Calculated properties

CCSD(T)//ωB97X-D3(BJ) predicts that SnCl3⁻ formation through loss of neutral O2CH in DEA to gaseous SnCl3(O2CH) (remark: not checked against measurements) has a thermochemical threshold energy at 0 K of -0.29 eV.

PBEsol ΔSCF on HSE06 geometries predicts that a Si atom (bonded to 4 O at 1.56 to 1.76 Å; 3.8 Å from the defect's centre; 0.3 Å into the amorphous Al2O3 from the interface) at an O vacancy with added 2 H (charge +4; 2.4 Å into the amorphous Al2O3 from the interface) in a stack of bilayer of a-Al2O3 on top of a-SiO2 (remark: atoms' shifts narrowly missed their lab check; one small model of the interface; includes a wider rearrangement of the stack; an unsure alignment; atoms move off their sites; the passivant doesn't stay bonded at the defect; the frozen core made Si's shifts 12% too large in test molecules) has a core-level Si 2p binding-energy shift (relative to the same atom without the defect) of 2.34 eV, an initial-state part of the Si 2p shift (relative to the same atom without the defect) of 2.38 eV and a final-state (screening) part of the Si 2p shift (relative to the same atom without the defect) of -0.04 eV.

DD-PBE0 on HSE06 geometries gives the Al_Si–Si_Hf center in hafnium silicate (I41/amd, tetragonal) (charge -2, spin 1/2, about C1 symmetry, nucleus: Si with 3 O at 1.67 to 1.77 Å, part of the defect and with the most spin) a net spin on the atom (in its Voronoi cell) of 0.626 electrons.

DD-r²SCAN predicts that the Mg_Hf–V_O center in monoclinic hafnium oxide (P21/c, monoclinic) (3-fold Hf-coordinated O site, mean distance 2.08 Å, total magnetic moment 0 μB for q = +2 and 1 μB for q = +1) (remark: one charge is never the lowest (negative U)) has a mass-weighted displacement ΔQ between the charge states (+2/+1) of 5.13 amu^½ Å and a largest displacement of an atom between the charge states (+2/+1) of 0.75 Å.

r²SCAN+rVV10//rev-vdW-DF2 predicts that CH2C(CH2)NC adsorbed on Ni-terminated δ-Ni2Si(100) (axes b < a < c) precovered with 8.6 SiCl per nm² (periodic surface cell of 1.05 square nanometres) (remark: the same calculation in rev-vdW-DF2 missed its lab check on clean surfaces; the layer has a lower arrangement that the search missed) has a formation energy (against CH4(g), NH3(g) and H2(g)) of 8.95 eV.

DD-PBE0 on HSE06 geometries gives the Ca_Y–Hf_Y center in bixbyite yttrium oxide (charge +1, spin 1/2, on the Y site with 6 O at a mean 2.28 Å and the Y site with 6 O at a mean 2.28 Å, about C1 symmetry, nucleus: Y with 6 O at 2.17 to 2.53 Å, 2.53 Å from the atom with the most spin) a net spin on the atom (in its Voronoi cell) of -0.001 electrons.

DFT-r2SCAN gives Co_i in indium gallium zinc oxide (R3m, rhombohedral) (remark: the guest may have taken a host atom's site; this charge state isn't settled) a Bader charge of the Co atom (defect charge +4) of 1.73 e.

optB88-vdW//rev-vdW-DF2 gives H2O* + O* → 2 OH* on Mo(110) with 8.0 O·nm⁻² preadsorbed (periodic surface cell of 1.12 square nanometres) (remark: not checked against measurements) a reaction energy (each species adsorbed separately) of -0.23 eV.

PBEsol + harmonic transition-state theory on rescaled r²SCAN geometries and vibrations predicts that P_i migration in tantalum nitride (P-62m, hexagonal) (parallel to [001], the direction of highest diffusivity, in P2 gas at 1 bar, treated as a dilute solid solution with no compound phases, at equilibrium P replaces one N and pushes it off its site) (remark: not checked against measurements; the small cell strains the interstitial, raising its energy; the small cell strains the saddle, raising its energy; one saddle of the network is mostly a move of host atoms, with an assumed prefactor; a lower path may have been missed) has a log10 of the permeability in atoms/(m s) (100 °C) of -94.7, a log10 of the permeability in atoms/(m s) (400 °C) of -45.0 and a log10 of the permeability in atoms/(m s) (800 °C) of -22.0.

r²SCAN+rVV10 predicts that a 5-atom Pt cluster on bare rutile TiO2(110) (lowest heaped or upright form) (remark: depends on the slab's thickness) has a shortest Pt-Pt distance within the cluster of 2.56 Å, a shortest distance to a surface O atom of 2.07 Å, a net Bader charge on the cluster of 0.41 e, a net Hirshfeld spin moment on the cluster of 0.0 μB and an adhesion energy against the free cluster frozen in this shape (positive if bound) of 6.25 eV.

rev-vdW-DF2 predicts that an ordered monolayer of the amine C10H6F17N (R-NH2 → RNH2*, R = 1H,1H,2H,2H-perfluorodecyl) on bare (110)-oriented copper surface (3.72 molecules per square nanometre, with 2 in the computational cell) (remark: not checked against measurements) has a work function of the uncoated surface of 4.73 eV.

B3LYP-D4/C-PCM with no outer waters predicts that aqueous [Pt(C3H4N2)2(H2O)2]²⁺ (square planar, singlet, ligand bound by 2 ring N, protonated at ring N ×2; ligand, in any protonation state: pyrazole) has a O-H bond length of the most positive H of 0.975 Å, a zero-point energy of 522.0 kJ/mol and a coordination number of Pt of 4.

optB88-vdW on rev-vdW-DF2 geometries predicts that an ordered monolayer of the carboxylic acid C9H18O2 (R-COOH → RCOO* + H*, R = octyl, H* on a surface anion) on bare tetragonal SrTiO3(001), SrO-ended (4.95 molecules per square nanometre, with 3 in the computational cell) (remark: not checked against measurements) has a reaction energy per molecule (from the uncoated surface and the gas, negative if favourable) of -2.98 eV.

rev-vdW-DF2 predicts that Ti(N(CH3)2)2Cl2 adsorbed on Al-terminated Al3Ti(110) precovered with 5.0 C2H5 per nm² (periodic surface cell of 1.4 square nanometres) has a work function change on adsorption of 0.39 eV and a highest harmonic wavenumber of the adsorbate of 3026 cm-1.

PBEsol ΔSCF on r²SCAN+rVV10 geometries gives a surface Al atom (bonded to 3 O, and to C of the adsorbate; 0.4 Å above the adsorbate-free surface's top heavy atom) beside intact adsorbed CH2 on clean (0001) face of Al2O3 in the alpha phase (adsorbed at an areal density of 0.73/nm²) (remark: its calibration, in a metal, may not carry over) a core-level Al 2p3/2 binding energy (from the vacuum level of the adsorbate-free surface, calibrated to one measured line) of 78.26 eV.

transition-state theory on HSE06-D3(BJ)//r²SCAN+rVV10 with a ωB97M-V cluster correction gives the reaction OH* + NH3 → NH2* + H2O (surface group's replacement) on α-cristobalite SiO2(101) with a single-silanol density of 4.9 nm⁻² (computational cell spanning 1.63 nm^2) (remark: not checked against measurements; a higher saddle may lie on the way) a log10 of the rate constant of crossing the barrier in s⁻¹ (from the adsorbed state, 300 °C) of -4.4 and a log10 of the rate constant of crossing the barrier in s⁻¹ (from the adsorbed state, 400 °C) of -2.2.

DD-PBE0 on HSE06 geometries gives the Si_Ga–V_P center in gallium phosphide (charge -1, spin 1/2, about C1 symmetry, nucleus: Ga with 4 P at 2.36 to 2.37 Å, 3.99 Å from the atom with the most spin) (remark: a lower, rearranged state exists) a net spin on the atom (in its Voronoi cell) of 0.025 electrons.

HISS gives missing oxygen atom in amorphous In-Nb oxide with an In-to-Nb atomic ratio of 5:1 (remark: a learned potential made the glass; not checked against measurements; only 5 of 12 sites gave a value; in r2SCAN it would probably ionise first at most sites; a larger cell would probably lower r2SCAN's barrier at most sites) a standard deviation over sites of the lowest single-hop barrier (charge 0, the vacancy moves) of 0.34 eV.

DFT-r2SCAN predicts that an O atom (bonded to 3 Ga at 1.84 to 2.14 Å) in amorphous form of Ga2O3 (defect-free, melt-quenched sample 8) (remark: such values missed their lab check; a learned potential made the glass) has a quadrupole coupling C_Q of ¹⁷O of 4.77 MHz and a field-gradient asymmetry η of 0.80.

r²SCAN with HSE06 band edges + a polaron self-interaction correction predicts that Sc_Ti in rhombohedral barium titanate (R3m, rhombohedral) (optimal growth conditions for doping, Sc at -8.01 eV and Ti at -8.56 eV on a chemical-potential scale where the pure elements are 0) (remark: not checked against measurements) has a formation energy with Fermi level at valence band top (charge 0) of 1.24 eV.

PBEsol on HSE06 geometries gives the P_C–Ti_Si center in 4H-silicon carbide (4H polytype, charge 0, spin 1/2, on the quasi-cubic site of C and the quasi-cubic site of Si, about Cs symmetry, nucleus: C with 4 Si at 1.87 to 1.89 Å, 4.04 Å from the atom with the most spin, mean of 2 alike) (remark: not fully relaxed) an isotropic ¹³C hyperfine coupling a of 26.8 MHz, an axial ¹³C hyperfine coupling b (A∥ = a + 2b) of 1.01 MHz and a net spin on the atom (in its Voronoi cell) of 0.013 electrons.

r²SCAN on r²SCAN+rVV10 geometries predicts that a Cl atom (bonded to Si; one of 4 alike) of intact adsorbed Si2Cl6 on bare (111)-oriented aluminum surface (adsorbed at an areal density of 0.91/nm²) (remark: partly dissociated, with a bond stretched by over 18%; at best metastable, as a reacted form is lower; a charge-transfer final state, so the main line may lie higher) has a Bader charge of Cl (with the core hole, counting its charge) of -0.06 e and an adsorbate's gain of Bader electrons with the core hole (which overstates the charge transfer) of 0.60.

r²SCAN+rVV10 predicts that the etch step H2O2(g) → H2O (near the surface, with no covalent bond to it) + O (on a further Ge and a further Si), with the surface's Ge-Si parted (the first reaction of H2O2 near the Si-Ge dimer bond of (*GeH)(*Si)2SiH) on (100) surface of Si0.5Ge0.5 in the 2×1 reconstruction with one H at each end of every dimer (near the site: one Ge that starts bonded to H at 1.54, Si at 2.40, Si at 2.46 and Ge at 2.44 Å, 1.22 nm² cell) (remark: one random arrangement of the alloy) has a change in the cell's outward dipole (at the transition state, from the surface before the step) of -0.10 e Å, a Hirshfeld charge of the reacting Ge atom (at the transition state) of 0.05 e, a Hirshfeld charge of the reacting Si atom (at the transition state) of 0.07 e and a change in the cell's outward dipole (with the products adsorbed, from the surface before the step) of 0.05 e Å.

ωB97X-D3(BJ) gives the homogeneous gas reaction SiCl(CH3)3 + Br → SiCl(CH2)(CH3)2 + HBr (abstraction by Br) a C-H distance (reacting bond in the first reactant) of 1.10 Å, a C-H Mayer bond order (reacting bond in the first reactant) of 0.93 and a Hirshfeld charge on the C at the reaction site in the first reactant of -0.24 e.

r²SCAN-D4/SMD//B3LYP-D4 predicts that the Si-N cleavage reaction in the SiN_x wet etch by aqueous H3PO4 (model cluster Si(NH2)3-NH2) (extra explicit waters: 2, etchant: 1 M, mechanism: associative) (remark: this method missed its lab check) has a Gibbs energy of the reactant complex relative to the separated reactants (25 °C) of -34.2 kJ/mol, a Gibbs energy of the first transition state relative to the separated reactants (Si-O forms and H transfer, 25 °C) of -11.7 kJ/mol, a Gibbs energy of the intermediate relative to the separated reactants (adduct, 25 °C) of -97.5 kJ/mol, a Gibbs energy of the second transition state relative to the separated reactants (Si-N breaks, 25 °C) of -48.4 kJ/mol and a Gibbs energy of the product complex relative to the separated reactants (25 °C) of -146.4 kJ/mol.

vdW-DF2 predicts that TaCl5(ads) on clean Ta(110) (coverage 0.81 per nm², reacted: split into TaCl3 (on Ta) and 2 × Cl (on Ta), 2 Ta-Cl bonds opened) (remark: the same calculation in r2SCAN+rVV10 missed its lab check; other products may be lower) has a reactive adsorption energy from the gas (negative if exothermic) of -3.98 eV.

DFT-HSE06 predicts that the C_B–C_B center in boron nitride (F-43m, cubic) (charge +1, spin 1/2, about Cs symmetry, nucleus: C with 4 N at 1.42 to 1.52 Å, part of the defect, 2.85 Å from the atom with the most spin) has an isotropic ¹³C hyperfine coupling a of -8.13 MHz, an axial ¹³C hyperfine coupling b (A∥ = a + 2b) of -0.90 MHz, a net spin on the atom (in its Voronoi cell) of 0.005 electrons, a net s spin on the atom (in its PAW sphere) of -0.001 electrons and a net p spin on the atom (in its PAW sphere) of -0.001 electrons.

one-shot HSE06 on r²SCAN+rVV10 orbitals and geometries gives a slab model of the monoclinic HfO2 (001) surface (P21/c, free-standing, 6 cation layers) (2×1 cell, bare, 2 Nd_Hf + 1 V_O per 53 Å² cell, dopants in the second cation layer) (remark: not checked against measurements; the k-mesh can miss a band edge; 4f levels left out) an ionisation energy (face near the dopants) of 7.15 eV, an ionisation energy (far face) of 8.18 eV, an electron affinity (face near the dopants) of 2.46 eV, an electron affinity (far face) of 3.49 eV and a calculated band gap (counting any surface states) of 4.69 eV.

DFT-r2SCAN predicts that Bi_Ga in gallium arsenide (charge state +2) has a Bader charge of As (mean over 4 atoms 2.7 Å from the defect's centre) of -0.54 e and a Bader charge of Ga (mean over 11 atoms 4.1 Å from the defect's centre) of 0.66 e.

r²SCAN-D4//ωB97X-D3(BJ) predicts that the LaCl2(thf)⁺ + Cl⁻ ion-pair channel in electron collisions with gas-phase LaCl3(thf) (thf: tetrahydrofuran) (remark: not checked against measurements) has a thermochemical threshold energy at 0 K of 6.88 eV.

collision-limit rate theory on CCSD(T)//ωB97X-D3(BJ) predicts that the gas-phase protolysis Hf(OH)2F2 + H2O → Hf(OH)3F + HF (remark: the same calculation in ωB97M-V missed its lab check on rates; no saddle was found, and the real rate may be far lower) has a log10 of an upper bound on the rate constant in cm³ molecule⁻¹ s⁻¹ (100 °C, high-pressure limit) of -15.8, a log10 of an upper bound on the rate constant in cm³ molecule⁻¹ s⁻¹ (200 °C, high-pressure limit) of -14.3, a log10 of an upper bound on the rate constant in cm³ molecule⁻¹ s⁻¹ (300 °C, high-pressure limit) of -13.3 and a log10 of an upper bound on the rate constant in cm³ molecule⁻¹ s⁻¹ (400 °C, high-pressure limit) of -12.6.

binary-encounter-Bethe (BEB) theory on G0W0 levels//ωB97X-D3(BJ) predicts that gaseous SiF2(NHtBu) (name: (tert-butylamido)difluorosilicon) (remark: not checked against measurements) has an electron-impact ionization rate coefficient (Maxwellian electrons, kT = 2 eV) of 3.2e-16 m³/s, an electron-impact ionization rate coefficient (Maxwellian electrons, kT = 3 eV) of 2.7e-15 m³/s, an electron-impact ionization rate coefficient (Maxwellian electrons, kT = 5 eV) of 1.9e-14 m³/s and an electron-impact ionization rate coefficient (Maxwellian electrons, kT = 10 eV) of 1.1e-13 m³/s.